Calculated properties

At the transition-state theory on rev-vdW-DF2//r2SCAN+rVV10 level, MoO2Br2 adsorbed on a full inhibitor layer of (dimethylamino)trimethylsilane (bound by SiMe3(NMe2) → SiC5H14N* + ½ H2; 2.0 per nm²) on clean (110) surface of tungsten (slab cell with a surface area of 1.48 nm²) (remark: not checked against measurements; with estimated vibrations) shows an Arrhenius parameter E_a of molecular desorption at 400 °C of 3.90 eV, a decadic logarithm of the molecular desorption rate constant in s⁻¹ at 250 °C of -18.5, a decadic logarithm of the molecular desorption rate constant in s⁻¹ at 400 °C of -10.1 and a decadic logarithm of the molecular desorption rate constant in s⁻¹ at 550 °C of -4.8.

According to optB88-vdW//r2SCAN+rVV10, MoO2Cl2 adsorbed on a full inhibitor layer of butanethiol (bound by BuSH + OH* → C4H9S* + H2O; 3.8 per nm²), less one molecule per cell, on hydroxylated monoclinic HfO2(-111), with 2.3 terminal OH and 2.3 bridging OH per nm² (1.31 nm² cell) (remark: not checked against measurements) has an adsorption energy for molecular (undissociated) adsorption, negative if favorable of -1.86 eV.